DFT results

According to transition-state theory on RPBE with r²SCAN+rVV10's prefactor, a single Ir adatom at an In-substituted B-type step of Ir(111), with every second edge atom replaced by In (remark: the same calculation in r2SCAN+rVV10 missed its lab check on barriers; the adatom is metastable, as it's lower once it enters or rearranges the surface; the added element's arrangement is assumed) has a rate per path of hopping on the terrace (25 °C) of 1.7e+06 s⁻¹, a rate per path of hopping on the terrace (100 °C) of 2.8e+07 s⁻¹, a rate per path of hopping on the terrace (250 °C) of 7e+08 s⁻¹ and a rate per path of hopping on the terrace (400 °C) of 4.2e+09 s⁻¹. At the transition-state theory on PBEsol level, a single Rh adatom at an Ru-substituted B-type step of Rh(111), with every second edge atom replaced by Ru (remark: the same calculation in r2SCAN+rVV10 missed its lab check on barriers; the added element's arrangement is assumed) shows a rate per path of hopping on the terrace (25 °C) of 9.2e+07 s⁻¹, a rate per path of hopping on the terrace (100 °C) of 7.1e+08 s⁻¹, a rate per path of hopping on the terrace (250 °C) of 7.2e+09 s⁻¹ and a rate per path of hopping on the terrace (400 °C) of 2.6e+10 s⁻¹. According to transition-state theory on PBEsol with r²SCAN+rVV10's prefactor, a single Cu adatom at an A step (with a square microfacet), with Sb in every second site of its edge, of Cu(111) (remark: the same calculation in r2SCAN+rVV10 missed its lab check on barriers; the adatom is metastable, as it's lower once it enters or rearranges the surface; the added element's arrangement is assumed) has a rate per path of hopping on the terrace (25 °C) of 6.2e+10 s⁻¹. At the transition-state theory on RPBE with PBEsol's prefactor level, a lone Ru adatom at an A-type step edge on the Ru(0001) surface (remark: the same calculation in r2SCAN+rVV10 missed its lab check on barriers) shows a rate per path of hopping on the terrace (25 °C) of 170 s⁻¹, a rate per path of hopping on the terrace (100 °C) of 20000 s⁻¹, a rate per path of hopping on the terrace (250 °C) of 4.7e+06 s⁻¹ and a rate per path of hopping on the terrace (400 °C) of 9.5e+07 s⁻¹.